Simulation summary

formula	space group	theory	V_zz(V) [×10²¹ V/m²]	V quadrupolar asymmetry parameter η_Q	modulus of the vanadium nuclear quadrupole coupling e²Qq/h [MHz]	highest nuclear quadrupole resonance frequency of vanadium [MHz]
Br8 K1 Sn2 V1	P-1	r2SCAN+U+rVV10	-6.39	0.21	8.04	1.71